DFT results

When interstitial hydrogen near the interface between amorphous Al2O3 and the underlying amorphous Si3N4 (4.6 Å into the amorphous Al2O3 from interface 1, bonded to 1 O at charge +1, bonded to 1 Al at charge -1) is calculated with HSE06 (remark: one site in one model; one charge is only metastable; the H stays a proton, with its electrons on the stack's own atoms; this method missed its lab check; includes rebonding), the vertical charge transition level above the VBM of amorphous Si3N4 (charge 0 → -1) is 3.66 eV, the E_relax after vertical transition (0 → -1) is 3.88 eV and the mass-weighted distortion ΔQ (0/-1) is 4.5 amu^½ Å.

We ran HSE06 on extra Si atom at an interstitial site near the SiO2/Si3N4 interface (6.6 Å into the amorphous Si3N4 from interface 2, bonded to 4 N at charge +4, bonded to 1 H + 2 N + 1 Si at charge -2) (remark: one site in one model; a metastable level; its rebonding leaves an atom further out short of a bond; the defect moves or rebonds away from this site; not converged with the cell's size; this method missed its lab check) and found that its vertical charge transition level above the VBM of amorphous Si3N4 (charge +1 → +2) is 0.70 eV, its E_relax after vertical transition (+1 → +2) is 1.43 eV and its mass-weighted distortion ΔQ (+2/+1) is 3.2 amu^½ Å.